{"formula": "GeSnS2", "sg": "Amm2", "xc": "rVV10", "mean electron mass [electron masses]": 0.22}